Computed values

Se on the Br site (Se_Br) in rhombohedral potassium bromide [R-3m, rhombohedral] (under -2.4% of biaxial strain in the (111) plane, 1 in 16) was studied in TPSS, where its net magnetic moment of the simulation cell (spin only) equals 1 μB and its largest atomic spin magnetic moment equals 0.492 μB.
Within SCAN, a neutral N vacancy defect (Vac_N) in rhombohedral Al2NP [R3m, rhombohedral] (28-atom cell) (remark: doubtful: the moment doesn't fit the electron count, so bands are partly filled on this k-mesh) is found to have a net magnetic moment of the simulation cell (spin only) of 1.444 μB and a largest atomic spin magnetic moment of 0.076 μB.
Al on the Zn site (Al_Zn) in monoclinic MnS2Zn [Cm, monoclinic] (1 in 8) was studied in DFT-PBE (remark: doubtful), where its net magnetic moment of the simulation cell (spin only) equals 0.129 μB and its largest atomic spin magnetic moment equals 3.824 μB.
A neutral Cd vacancy defect (Vac_Cd) in trigonal CdMgTe3Zn [P3m1, trigonal] (24-atom cell) was studied in BLYP (remark: doubtful: the moment doesn't fit the electron count, so bands are partly filled on this k-mesh), where its net magnetic moment of the simulation cell (spin only) equals 0.778 μB and its largest atomic spin magnetic moment equals 0.081 μB.
Sb on the S site (Sb_S) in monoclinic Br2NbSSe [C2/m, monoclinic] (1 in 6) was studied in DFT-PBE, where its net magnetic moment of the simulation cell (spin only) equals 0.999 μB and its largest atomic spin magnetic moment equals 0.300 μB.
Within PBE+D3(BJ), a neutral Si vacancy defect (Vac_Si) (site 1 of 2) in monoclinic GeO8Si3 [C2, monoclinic] (24-atom cell) is found to have a net magnetic moment of the simulation cell (spin only) of 4 μB and a largest atomic spin magnetic moment of 0.559 μB.
Within DFT (r2SCAN), Mn on the Zn site (Mn_Zn) (site 3 of 3) in trigonal MgO2Zn [P3m1, trigonal] (16.7% Mn) is found to have a net magnetic moment of the simulation cell (spin only) of 4.969 μB and a largest atomic spin magnetic moment of 3.948 μB.
Neutral Si on the N site (Si_N) (next to 4 Hf) in cubic Hf5N8Si [F-43m, cubic] (28-atom cell) was studied in hybrid DFT (HSE06) (remark: doubtful), where its net magnetic moment of the simulation cell (spin only) equals 0.000 μB and its largest atomic spin magnetic moment equals 0.000 μB.
Within DFT-PBE, a neutral Cl vacancy defect (Vac_Cl) in antiperovskite ClNa3O (40-atom cell) (remark: doubtful: the moment doesn't fit the electron count, so bands are partly filled on this k-mesh) is found to have a net magnetic moment of the simulation cell (spin only) of 0.750 μB and a largest atomic spin magnetic moment of 0.049 μB.
A neutral Sr vacancy defect (Vac_Sr) in cubic strontium titanium oxide (35-atom cell) was studied in DFT-PBE (remark: doubtful), where its net magnetic moment of the simulation cell (spin only) equals 1.997 μB.
F on the O site (F_O) (site 2 of 4) in rhombohedral CaO4Zn3 [R3m, rhombohedral] (25% F) was studied in r2SCAN+D4 (remark: doubtful), where its net magnetic moment of the simulation cell (spin only) equals 0.186 μB and its largest atomic spin magnetic moment equals 0.031 μB.
Within WC, a neutral F vacancy defect (Vac_F) (site 2 of 4) in hexagonal F10NaSb3 [P63, hexagonal] (28-atom cell) is found to have a net magnetic moment of the simulation cell (spin only) of 1 μB and a largest atomic spin magnetic moment of 0.777 μB.